Within BEEF-vdW on rev-vdW-DF2 geometries, an ordered monolayer of the thiol C10H5F17S (R-SH → RS* + ½ H2, R = 1H,1H,2H,2H-perfluorodecyl) on unmodified aluminum (111) (3.63 molecules per nm², 1 per cell) (remark: not checked against measurements; a thicker slab binds a little more weakly) is found to have a reaction energy per molecule (from the uncoated surface and the gas, negative if favourable) of -1.85 eV.
Within optB88-vdW//rev-vdW-DF2, the reaction NH3* → NH2* + H* on Mo(321) precovered with 2.7 CH2CHCH2 per nm² (1.11 nm² cell) (remark: the same calculation in rev-vdW-DF2 missed its lab check on clean surfaces' barriers) is found to have an activation barrier from the adsorbed reactant of 0.76 eV, a reverse activation barrier from the separately adsorbed products of 1.87 eV and an energy of the transition state less that on the clean surface, both relative to the gas of 0.33 eV.
Zn segregated to the coincidence interface between Mo(110) and Ru(0001) (one solute atom per 1.05 nm², matched at 15:16 surface cells, rotated by 24.7°, Ru strained by 3% and 0.9%) was studied in RPBE (remark: not checked against measurements; an idealized interface, with no sites tried inside the Ru), where its segregation energy from a substitutional site in bulk Mo (negative if bound) (most stable site) equals -0.45 eV.
An O atom (bonded to 1 In, 2 Ga and 1 Zn; 2.62 Å from the defect) at interstitial H (charge -1; as H on metal; nearest metals Ga at 1.6 Å, In at 2.6 Å, Ga at 2.7 Å, Zn at 2.7 Å and Ga at 2.8 Å) in amorphous In-Ga-Zn oxide (In:Ga:Zn = 2:1:1) was studied in r2SCAN (remark: not checked against measurements; a learned potential made the glass; usually not the lowest form at this charge; without the cell's charged background, about 0.2 eV higher per unit of positive charge; with the core hole its sign may differ), where its initial-state O 1s binding-energy shift (relative to its element's mean in the defect-free film) equals -0.17 eV and its initial-state O 1s binding-energy shift (relative to the same atom without the defect) equals -0.31 eV.
Mn on Al's site in AuAl2 (Fm-3m) (rich limits set by the pure elements or spontaneous vacancies, ignoring other compounds) was studied in optB86b-vdW on r²SCAN geometries (remark: not checked against measurements), where its solution energy (Au-rich, Mn from bulk Mn) equals 0.55 eV and its solution energy (Al-rich, Mn from bulk Mn) equals 1.21 eV.
Within r²SCAN+rVV10, interstitial F in orthorhombic Sb2Se3 (Pnma) is found to have a distance from the F atom to its nearest neighbour, Sb (charge +1) of 2.04 Å and a distance from the F atom to its nearest neighbour, Sb (charge -1) of 2.24 Å.
Within PBEsol, Sn-doped m-ZrO2 (P21/c), 6.25 cat% Sn (clamped to the polar phase's (001) plane at +2% biaxial strain, in its own lowest orientation, one quasi-random Zr30Sn2O64 cell) (remark: not checked against measurements) is found to have a mean static permittivity (at fixed strain) of 20.4, a static permittivity normal to the film (at fixed strain, with its long axis in the film's plane and its twofold axis in the film's plane) of 23.3, a mean optical permittivity of 5.26, a lowest principal static permittivity (at fixed strain) of 17.0, a middle principal static permittivity (at fixed strain) of 20.8 and a highest principal static permittivity (at fixed strain) of 23.3.
The Sn-Y pair (Sn_Hf–Y_Hf) in baddeleyite-type HfO2 (in its lowest form at each charge) was studied in DD-r²SCAN (remark: not checked against measurements), where its lowest principal value of the elastic dipole (positive if it expands the crystal) (charge -1, Fermi level at the valence band top) equals 5.6 eV, its middle principal value of the elastic dipole (positive if it expands the crystal) (charge -1, Fermi level at the valence band top) equals 9.0 eV and its highest principal value of the elastic dipole (positive if it expands the crystal) (charge -1, Fermi level at the valence band top) equals 17.4 eV.
Within r2SCAN, an In atom (neighbours O at 2.09, 2.15, 2.15, 2.19, 2.20 and 2.22 Å; nearest metal In at 3.07 Å; 2.77 Å from the defect) at interstitial H (charge +1; as a hydroxyl; nearest metals In at 2.6 Å, In at 2.6 Å, In at 2.6 Å, In at 2.8 Å and Zn at 2.8 Å) in amorphous In-Zn oxide (In:Zn = 5:1) (remark: such values missed their lab check, which had only other elements; a learned potential made the glass; includes a lasting rearrangement of the glass) is found to have a quadrupole coupling C_Q of ¹¹⁵In of -126 MHz and a field-gradient asymmetry η of 0.62.
Within r2SCAN, Zr_Rh at the Σ3 (112)[1-10] STGB in CsCl-type RhAl (most stable site, one solute atom per 0.87 nm²) is found to have a shortest Zr-Al distance from the solute of 2.65 Å, a shortest Zr-Rh distance from the solute of 2.88 Å, a Bader charge of the Zr solute of 1.07 e and a Voronoi volume of the Zr solute of 15.4 Å³.
The F-H pair (F_O–H_i) in alpha-quartz SiO2 (P3221) (net spin 1 μB at charge +1 and 0 μB at charge 0) was studied in HSE06 (remark: one charge is never the lowest (negative U); one vibration describes it poorly; from an extrapolated curve; such barriers missed their lab check, and real ones can be far lower), where its classical capture barrier from the configuration-coordinate curves (hole capture at charge 0) equals 0.13 eV.
Within rev-vdW-DF2 with HSE06 band edges, a W interstitial in ordered AlSb0.75As0.25 (P-43m) (an ordered alloy, with the pure elements as reservoirs) (remark: a lower state may be missing; not checked against measurements) is found to have a formation energy with Fermi level in mid gap of 3.78 eV and a most stable charge with Fermi level in mid gap of 1 e.
Within LAK on r²SCAN geometries, an O atom (bonded to 3 Ga; 3.92 Å from the defect) at interstitial H (charge -1; as H on metal; nearest metals Ga at 1.6 Å, Ga at 2.0 Å, Ga at 3.1 Å, Ga at 3.6 Å and Ga at 3.6 Å) in amorphous Ga2O3 (remark: such values missed their lab check; a learned potential made the glass; usually not the lowest form at this charge) is found to have a quadrupole coupling C_Q of ¹⁷O of 3.57 MHz.
The Ca-Cl pair (Ca_Al–Cl_O) in alpha-Al2O3 (in its lowest form at each charge) was studied in r2SCAN (remark: not checked against measurements), where its lowest principal value of the elastic dipole (positive if it expands the crystal) (charge 0) equals 24.4 eV, its middle principal value of the elastic dipole (positive if it expands the crystal) (charge 0) equals 39.4 eV and its highest principal value of the elastic dipole (positive if it expands the crystal) (charge 0) equals 43.9 eV.
Within r2SCAN, the Al-vacancy pair (Al_Ga–Vac_Ga) in InGaZnO4 (P2/m) (with its cations ordered, net spin 0 μB at charge -1 and 1 μB at charge -2, in a metastable form at charge -1) (remark: one charge is never the lowest (negative U); a lower electronic state was found; less sure for a partly filled level; such barriers missed their lab check, and real ones can be far lower) is found to have a classical capture barrier from the configuration-coordinate curves (hole capture at charge -2) of 0.00 eV and a Marcus capture barrier (hole capture at charge -2) of 0.00 eV.
A Zn atom (bonded to 4 O at 1.92 to 2.10 Å) in amorphous oxide with a metal composition of In:Ga:Zn = 1:1:4 (defect-free, quenched sample 5) was studied in r²SCAN with semicore states (remark: such values missed their lab check; a learned potential made the glass), where its quadrupole coupling C_Q of ⁶⁷Zn equals 24.6 MHz.
Within HSE06 on r²SCAN geometries, Si_i diffusion in Nb4N3 (I4/mmm) (remark: not checked against measurements; a hybrid on so coarse a k-mesh is unreliable in a metal) is found to have a migration barrier (within the (001) plane) of 3.40 eV.
An O atom (in C9H21O3Ti; bonded to C and Ti; accepting an H bond from N; one of 3 alike) of the adsorbed product of the step N-H* + Ti(OiPr)4 → N-Ti(OiPr)3* + iPrOH on fully NH-covered TiN(111), with NH on the N sites that continue the bulk lattice (coverage 1.08 per nm²) was studied in r²SCAN ΔSCF on r²SCAN+rVV10 geometries (remark: not checked against measurements; an idealized termination; the product may have lower forms), where its initial-state part of the O 1s shift (relative to O bonded to C and Ti in gaseous Ti(OiPr)4, after adding the adsorbate-free surface's work function) equals -0.25 eV.
Within r²SCAN+rVV10, a bilayer of GaSe-type Ga2SSe (S-Ga-Ga-Se from the bottom) on H-MoTe2 in AbA BaaB stacking (sites lettered from the bottom, anions in capitals, strained to a common lattice) (remark: not checked against measurements) is found to have an interlayer spacing between the facing atomic planes of 3.402 Å, an electrostatic potential step (vacuum above minus below) of 241.7 mV, an interlayer shear mode of rigid layers of 14.2 cm-1, an interlayer breathing mode of rigid layers of 26.0 cm-1 and an electron transfer from the lower layer to the upper of -0.28 ×10¹² cm⁻².
Within r²SCAN+rVV10, C (P63/mmc) (graphitic structure, in shear on (10-10) along [-12-10], other stresses relaxed) (remark: past the first instability in r2SCAN+rVV10) is found to have a strain energy (at 1.4% shear strain) of 2.5 meV/atom, a strain energy (at 3.5% shear strain) of 15.3 meV/atom, a strain energy (at 7% shear strain) of 61.0 meV/atom, a strain energy (at 10.5% shear strain) of 136.5 meV/atom, a strain energy (at 14% shear strain) of 240.8 meV/atom and a strain energy (at 17.5% shear strain) of 372.2 meV/atom.
an isolated Sb atom adsorbed at the B-type ledge of Ir(111) (triangular microfacet geometry) was studied in RPBE (remark: the same calculation in r2SCAN+rVV10 missed its lab check on barriers), where its hopping barrier on the upper terrace equals 0.300 eV, its hopping barrier along the step's foot equals 0.586 eV, its barrier for descending the step by a hop, from its upper edge equals 0.564 eV and its Ehrlich-Schwoebel barrier by a hop (descent saddle less terrace saddle) equals 0.072 eV.
An ordered monolayer of the alcohol C8H18O (R-OH → RO* + H*, R = octyl, H* on a surface anion) on clean rutile SnO2(110) (2.33 molecules per nm², 1 per cell) was studied in r²SCAN+rVV10 on rev-vdW-DF2 geometries (remark: this kind of calculation missed its lab check; sensitive to the slab's thickness; such changes were mostly too negative), where its change in work function on coating (the step in the vacuum level, with no band bending) equals -1.28 eV.
Nb at an W site in a-W36Si14N50 (mean over sites) was studied in RPBE on r²SCAN geometries (remark: not checked against measurements; a learned potential made the glass; sites were chosen for an easy hop of the host's atom), where its binding energy to a neighbouring W vacancy (positive if they attract) equals 0.12 eV, its barrier to hop into a neighbouring W vacancy equals 1.10 eV and its activation energy of the vacancy hop relative to W's own (barrier difference less binding) equals -0.43 eV.
Within LAK on r²SCAN geometries, an O atom (bonded to 2 In and 2 Zn; 3.09 Å from the defect) at interstitial H (charge -1; as a hydroxyl; nearest metals In at 2.3 Å, Zn at 2.5 Å, In at 2.5 Å, In at 2.7 Å and Zn at 3.0 Å) in amorphous oxide with a metal composition of In:Ga:Zn = 5:1:3 (remark: such values missed their lab check; a learned potential made the glass; metals trap two of the electrons, and in HSE06 such forms are almost never as stable as charge +1; includes a lasting rearrangement of the glass) is found to have a quadrupole coupling C_Q of ¹⁷O of -1.20 MHz.